Computed values

We ran r2SCAN+rVV10 on sodium bismuth tungstate (NaBiW₂O₈) [I4̄] and found that its density is 7.75 g/cm³, its energy relative to the most stable decomposition products is -13 meV atom⁻¹ and its atomization energy per atom is 5.80 eV atom⁻¹.